First-principles data

Crystal & Symmetry & Case & Method & Quadrupole coupling eQVzz/h of ²⁵Mg [MHz] & Net spin on the atom (in its Voronoi cell) [electrons] \\
\hline
MgO & Fm-3m & Ni on Mg's site, charge -1, spin 1/2, about D2h symmetry, nucleus: Mg with 6 O at 1.99 to 2.12 Å, 4.23 Å from the atom with the most spin, mean of 2 alike & r2SCAN on HSE06 geometries & -5.90 & 0.001 \\